(10-11) Ni2Y2Se surface [No. 166], d_slab = 13.4 Å by DFT-LDA (remark: doubtful: it includes the strain energy of another functional's geometry) -> γ_surf 1.74 J/m2
(110) Al2CuCo surface [No. 225], d_slab = 10.2 Å by r2SCAN+rVV10 -> γ_surf 1.82 J/m2
(100) Pt7ZrSi2 surface [No. 139], d_slab = 7.9 Å by optPBE-vdW (remark: doubtful: it includes the strain energy of another functional's geometry) -> γ_surf 1.90 J/m2
(001) Au4Nb surface [No. 139], d_slab = 10.2 Å by HSEsol (remark: doubtful: it includes the strain energy of another functional's geometry) -> γ_surf 1.06 J/m2
(100) Ga3NAsSb surface [No. 44], d_slab = 7.5 Å by HISS (remark: doubtful: it includes the strain energy of another functional's geometry) -> γ_surf 0.37 J/m2
(001) Zn3Ir2Ca3 surface [No. 63], d_slab = 22.2 Å by DFT-LDA (remark: doubtful: it includes the strain energy of another functional's geometry) -> γ_surf 1.31 J/m2
(101) RhCaSi surface [No. 129], d_slab = 14.0 Å by DFT-LDA (remark: doubtful: it includes the strain energy of another functional's geometry) -> γ_surf 1.40 J/m2
(100) In2Pd surface [No. 140], d_slab = 6.5 Å by BLYP (remark: doubtful: it includes the strain energy of another functional's geometry) -> γ_surf 0.22 J/m2
(010) Cu2MgSiSSe3 surface [No. 8], d_slab = 7.9 Å by PET-OMat-S+D3(BJ) (machine-learned potential) -> γ_surf 0.77 J/m2
(100) V2GeO6 surface [No. 12], d_slab = 20.6 Å by vdW-DF2 (remark: doubtful: it includes the strain energy of another functional's geometry) -> γ_surf 0.55 J/m2
(10-10) LaNaSe2 surface [No. 166], d_slab = 12.5 Å by MACE-MPA-0 (machine-learned potential) -> γ_surf 0.80 J/m2
NbSn2 [I4/mmm], (001) surface, 9.3 Å film by r2SCAN+D3(BJ)-ATM -> γ_surf 1.25 J/m2